DFT results

compound; space group; case; functional; result
tetragonal UCoC2; #129; -; r2SCAN meta-GGA; "maximum local magnetic moment 1.01 Bohr magnetons; magnetic polarization J 0.00 T; magnitude of the spin polarisation P at the Fermi energy 0.0 %; magnetic energy difference ΔE = E_other − E_FM (lowest-energy other order) -39 meV per magnetic atom"
tetragonal KCa3NbN4; #88; -; r²SCANh; theoretical VBM–CBM gap 2.71 eV
trigonal GaSeBr; #156; -; r²SCAN+rVV10; net magnetization 0.00 μB per atom
tetragonal CaZnTi2O6; #105; -; HSE06 hybrid DFT; theoretical VBM–CBM gap 3.62 eV
trigonal Ni2H3; #164; -; r2SCAN meta-GGA; net magnetization 0.00 μB per atom
orthorhombic AlOI; #29; gap: G0W0, wavelength: 230, thickness: 500; an independent-particle absorption spectrum (r²SCAN+rVV10, shifted to G0W0's gap); "theoretical absorption onset relative to the band gap 0.33 eV; variation of the optical absorption onset with polarisation 0.80 eV; abs. coeff. (230 nm) 2.57 per μm; theoretical maximum solar cell efficiency for a film 500 nm thick 0.0 %; optical constant n at 230 nm 2.09; 230 nm birefringence 0.342"
tetragonal RbSrSb; #129; -; r²SCAN+rVV10; enthalpy of formation -0.95 eV atom⁻¹
cubic BaPtSn3; #221; -; r2SCAN meta-GGA; enthalpy of formation -0.22 eV atom⁻¹
hexagonal YRu3B2; #191; -; r2SCAN meta-GGA; net magnetization 0.00 μB per atom
tetragonal Ti2NbAu; #131; -; r²SCAN+rVV10, from the Fermi surface; average plasma frequency ω_p 3.12 eV
trigonal HgTaO3; #162; -; r²SCAN+D4; calculated density 7.84 g/cm^3
orthorhombic LiHf2N3; #71; -; DFT (PBE); "density of states effective mass of holes m_dh 0.792 mₑ; energy separation between the highest and second-highest valence bands at the VBM k-point 0.34 eV"